Calculated properties

formula, space group, system, theory, result
TaCuGe, #129, -, DFT (PBEsol), "minimum optical phonon frequency ω_min at the Γ point (imaginary modes negative) 75.53 1/cm; ρ_ab (phonon-limited, 300 K) 41.31 micro-ohm cm; c-axis electron-phonon resistivity at room temperature 29.74 micro-ohm cm; λ 0.307; electronic mean free path ℓ at room temperature 12.47 nm"
Ti₂Co, #139, -, N12, minimum optical phonon frequency ω_min at the Γ point (imaginary modes negative) 168.6 1/cm
Zn₃Al₂S₅Se, #146, -, MACE-MPA-0 (machine-learned potential), minimum optical phonon frequency ω_min at the Γ point (imaginary modes negative) 74.98 1/cm
PtPd₂, #164, +1% (0001) biaxial strain, SevenNet-0 (machine-learned potential), minimum optical phonon frequency ω_min at the Γ point (imaginary modes negative) 61.15 1/cm